GaMe3 adsorbed on Ge(100)-(2×1), with one H on each dimer atom, coverage 0.78 per nm², intact by HSE06-D3//r2SCAN+rVV10 (remark: not checked against measurements; at best metastable, as a reacted form is lower in r2SCAN+rVV10) => energy of adsorption, negative when adsorption is favorable -0.64 eV
Pd_4/GaN(10-10) (clean surface), putative global minimum, unreacted with the surface by r2SCAN+rVV10 (remark: this method missed its lab check; this method wrongly makes the bulk metal magnetic) => energy per atom relative to the bulk metal 1.06 eV
Al3Pt2 (P-3m1), Al-site vacancy, Al 2d site by PBEsol + dilute-defect thermodynamics (remark: not checked against measurements) => E_f,eff (low T, stoichiometric composition) 2.19 eV
gas-phase reaction Ru(tfac)3 → Ru(tfac)2 + tfac, tfac: trifluoroacetylacetonato by ωB97M-V//PBE0-D3(BJ) (remark: not checked against measurements) => BDE at 298 K 323.7 kJ/mol, ΔrG (298 K, 1 bar) 256 kJ/mol, ΔrG (500 K, 1 bar) 208 kJ/mol, ΔrG (700 K, 1 bar) 160 kJ/mol